Cd₂ZnTe₃ (Cmc2₁), -1% biaxial strain in the (010) plane
functional: GGA-PBEsol
direction-averaged hole mass mh (harmonic mean): 0.182 m0
strain energy per atom: 1.602 meV atom⁻¹
⟨σ∥⟩ (tension positive): -0.709 GPa

Mg₂GaVP₄ (I4̄), +2% biaxial strain in the (100) plane
functional: optB88-vdW
volume per atom: 23.0 A^3/atom

Zn₂AsI (P3m1)
functional: PBE+D3
volume per atom: 27.5 A^3/atom

NaSnN (P6₃mc), -3% uniaxial strain along [0001]
functional: revPBE
strain energy per atom: 4.635 meV atom⁻¹
σ (uniaxial, tension positive): -2.529 GPa